| compound | space group | case | functional | density of states N(E) averaged over approximately EF ± 0.4 eV [states/eV per atom] |
|---|---|---|---|---|
| SrInAlGe2 | P3m1 | Tl substituting for Al, 1 in 9 | mBEEF | 0.117 |
| cubic CaAu2In intermetallic | #225 | - | SCAN+rVV10 | 0.343 |